DFT results

Compound & Space group & Case & Functional & Result \\
\hline
Ni9In2Sb & P4/mmm & neutral In vacancy, 48-atom cell & SOGGA & density of states within about 0.4 eV of the Fermi energy 1.127 states/eV per atom; spin polarization near the Fermi level -21.71 %; total magnetic moment per cell 5.96 Bohr magnetons; largest local spin magnetic moment μ_spin 0.401 Bohr magnetons \\
LaCoBC(100) slab & P4/nmm & 9.3 Å film & vdW-DF-cx & net magnetic moment μ 0.08 μB/atom \\